Simulation summary

| compound | space group | theory | result |
|---|---|---|---|
| cadmium orthosilicate | Fd3̄m | r²SCAN+rVV10 | formation energy from the elements -2.01 eV per atom |
| K₂Zn₂Al₇P₉ | Imm2 | r²SCAN+rVV10, for its lowest face | surface energy γ 0.30 J m-2; E_vac − E_VBM for this surface 1.85 eV |